Calculated properties

r2SCAN+rVV10 gives monoclinic Bi3Sr6As [P21/c] a field gradient Vzz (As) of 4.26 ×10²¹ V/m², a field gradient's asymmetry (As) of 0.83, a quadrupole coupling size (As) of 32.0 MHz and a highest NQR line (As) of 17.8 MHz.
r²SCAN predicts that orthorhombic Rh5Sc2Sb [Pbam] has an interband ε2 (3 eV) of 18 and an interband ε2 (5 eV) of 10.
r²SCAN predicts that orthorhombic RhNi5Mg6 [Cmmm] has a log moment slope with log volume of 10.6 and a hydrostatic bulk modulus of 102 GPa.
r²SCAN gives tetragonal GaZnLa2 [P4/mmm] a quadrupole coupling size (Zn) of 3.47 MHz, a highest NQR line (Zn) of 1.04 MHz, a field gradient Vzz (Ga) of -3.78 ×10²¹ V/m², a field gradient's asymmetry (Ga) of 0.00, a quadrupole coupling size (Ga) of 15.6 MHz and a highest NQR line (Ga) of 7.80 MHz.